Simulation summary

Ru2CoAl3 (space group P4/mmm) | AM05 | E$_{form}$: -0.6 eV per atom
TiHfGe (space group P4/nmm) | HSE12 | calculated E$_{gap}$: 0.0 eV
aluminum arsenide (space group P4$_{2}$/mnm) | DFT-PBEsol | E$_{form}$: -0.4 eV per atom; vs experimental value: AlAs (F-43m): formation enthalpy = -27.8 kcal/mol, or -0.603 eV/atom (298 K)
TaWMo (space group Amm2) | DFT-PBEsol | atomic volume: 16 A^3/atom
Ir2RhAl3 (space group Cmmm) | DFT (LDA) | electronic DOS in a window of about ±0.2 eV centered on the Fermi energy: 0.343 states/eV per atom
NiFePt$_{2}$Ca$_{4}$N$_{2}$ (space group I4/mmm), +1.6% biaxial strain in (001), no Poisson relaxation | DFT-r2SCAN | lowest optical phonon frequency at Γ (imaginary shown as negative): 30.98 cm⁻¹
YAuOSe (space group Cmme) | HSE03 | calculated smallest valence-to-conduction band gap at the same k-point: 1.180 eV
Pb$_{3}$Lu$_{6}$O$_{2}$ (space group I4/mmm) | DFT-HSE06 | atomic volume: 23 A^3/atom
PbGe$_{3}$ (space group P$\bar{4}$m2) | DFT-r2SCAN | atomic volume: 27 A^3/atom
B$_{2}$Al$_{5}$As$_{4}$Sb$_{3}$ (space group R3m) | N12 | calculated E$_{gap}$: 0.0 eV
MgLaNi2P2 (space group P-3m1) | DFT-HSE06 | electronic DOS in a window of about ±0.2 eV centered on the Fermi energy: 0.329 states/eV per atom | arithmetic mean of the Voigt and Reuss shear moduli: 66.04 GPa | polycrystalline Young's modulus (Hill): 168.3 GPa | c$_{11}$: 236.0 GPa | c$_{12}$: 76.42 GPa | c$_{13}$: 81.79 GPa
MoWTi2S2Se6 (space group Pmm2), +2% biaxial strain parallel to (010), zero out-of-plane strain | HSE06+D3(BJ) | calculated E$_{gap}$: 0.0 eV
Mg3Hf5ZrN3 (space group Cm) | HISS | calculated E$_{gap}$: 0.0 eV
Pd$_{2}$SrSiP (space group I4mm) | DFT-r2SCAN | atomic volume: 18 A^3/atom
Mg$_{5}$S$_{4}$Te (space group I$\bar{4}$m2), biaxial ε$_{∥}$ = -2%, (001) plane | SG4 | atomic volume: 24 A^3/atom
CuNaC$_{2}$ (space group P4/mmm), biaxial ε$_{∥}$ = -1%, (110) plane | DFT-PBEsol (remark: without LO-TO splitting) | highest-frequency Γ mode without LO–TO splitting: 2001 cm⁻¹
ThNa$_{2}$P$_{2}$ (space group P$\bar{3}$m1) | DFT-PBEsol | electron effective mass: 0.55 m0
Pd$_{4}$Se (space group P$\bar{4}$2$_{1}$c), biaxial ε$_{∥}$ = -3%, (001) plane | DFT-PBEsol | atomic volume: 15 A^3/atom
GaCsTe$_{2}$ (space group C2) | PET-OMAD-S (machine-learned potential) | bulk modulus: 8 GPa
InVAsF$_{6}$ (space group P3) | N12-SX | net spin moment: 0.3 Bohr magnetons per atom
CsK4CuO2Se (space group P4/mmm), -0.75% uniaxial strain along [001] | DFT-PBEsol | lowest optical phonon frequency at Γ (imaginary shown as negative): 50.77 cm⁻¹
MnSr$_{2}$O$_{3}$ (space group Immm) | optPBE-vdW | atomic volume: 15 A^3/atom
aluminum monotelluride (space group R$\bar{3}$m), +1.5% biaxial strain in (0001), no Poisson relaxation | evGW0@r2SCAN | calculated E$_{gap}$: 1.8 eV
Ca$_{2}$SbBr (space group P4/mmm) | revM11 | calculated smallest valence-to-conduction band gap at the same k-point: 4.809 eV
tetragonal perovskite cesium strontium chloride | DFT-HSE06 | a: 7.910 Å | unit cell dimension c: 5.765 Å | density ρ: 3.010 g cm⁻³ | mean nearest-neighbour (NN) spacing: 3.018 Å | mean Sr–neighbor distance (6 nearest neighbors): 2.876 Å
SnInAlSrO$_{6}$ (space group R3), biaxial ε$_{∥}$ = -1%, (11$\bar{2}$0) plane | DFT-r2SCAN | lattice strain perpendicular to the (11$\bar{2}$0) planes: 0.514 %
Be$_{2}$Si$_{2}$P$_{3}$Sb (space group C2) | PBEsol+SOC | E$_{form}$: -0.2 eV per atom
NaZrPO5 (space group C2/c) | DFT-PBEsol | arithmetic mean of the Voigt and Reuss shear moduli: 25.46 GPa | polycrystalline Young's modulus (Hill): 68.66 GPa | Poisson's ratio (Voigt–Reuss–Hill average): 0.348 | polycrystalline P-wave velocity: 5.480 km s⁻¹ | v$_{t}$ (polycrystal): 2.645 km s⁻¹
Al$_{2}$InSc$_{2}$N$_{5}$ (space group C2/m), biaxial ε$_{∥}$ = +1%, (001) plane | DFT-PBEsol | strain energy per atom: 2.662 meV/atom | average in-plane stress (σ$_{xx}$ + σ$_{yy}$)/2 (tensile > 0): 4.031 GPa
LaPdMnGe2 (space group I-4m2), at 5 GPa | DFT-PBEsol (remark: without LO-TO splitting) | highest-frequency Γ mode without LO–TO splitting: 249 cm⁻¹
Al$_{3}$In$_{2}$As$_{3}$Sb$_{2}$ (space group Imm2) | DFT-PBEsol | hole effective mass (harmonic mean over directions): 0.100 m0 | arithmetic mean of the Voigt and Reuss shear moduli: 28.78 GPa | polycrystalline Young's modulus (Hill): 74.02 GPa | Poisson's ratio (Voigt–Reuss–Hill average): 0.286 | Vickers hardness predicted by an empirical model: 4.345 GPa
InGa3P3As (space group P3m1) | HISS | calculated smallest valence-to-conduction band gap at the same k-point: 1.827 eV